Calculated properties

Q: What does GGA-PBE give for Pb substituting for Au (Pb<sub>Au</sub>) in AuNa<sub>5</sub>O<sub>2</sub>S in P4/mmm (site fraction 1/4)?
A: The lattice constant a is 4.603 Å, the lattice constant c is 8.569 Å, the mean distance from the doped site to its 2 nearest neighbours is 2.234 Å and the change in volume per atom is 0.301 %.

Q: What does r2SCAN meta-GGA give for the (0001) surface of Lu in P63/mmc (10.9 Å film) (remark: doubtful: it includes the strain energy of another functional's geometry)?
A: The surface energy is 1.28 J/m2.

Task: estimate the GGA-PBEsol result for a (001) slab of tetragonal rutile O<sub>2</sub>Sn (film 8.0 angstroms in thickness).
Answer: surface energy 2.07 J/m2

Q: What does GGA-PBEsol give for a (11-20) slab of θ-NTa in P-6m2 (film 7.3 angstroms in thickness)?
A: The surface energy is 3.45 J/m2.

Task: estimate the MACE-MPA-0 (machine-learned potential) result for a freestanding sheet of S<sub>5</sub>Sb<sub>4</sub>Se.
Answer: formation energy -0.22 eV/atom

Task: estimate the GGA-PBE result for the (111) surface of diamond-cubic Ge in Fd-3m (16.4 Å film, hydrogen-capped).
Answer: surface energy relative to the bulk and H2 molecules 0.311 J/m²

Q: What does r2SCAN meta-GGA give for the tetragonal Au2 Nd1 Si2 (100) surface in I4/mmm (4.3-Å-thick slab) (remark: not the ground state)?
A: The work function is 4.18 eV.

Task: estimate the HSE06@PBE result for a neutral Te vacancy defect (v<sub>Te</sub>) (site 1 of 5) in SeTe<sub>5</sub>Zn<sub>6</sub> in P3m1 (supercell of 36 atoms).
Answer: calculated widest gap near the Fermi level 1.439 eV and calculated gap between filled and empty levels 1.439 eV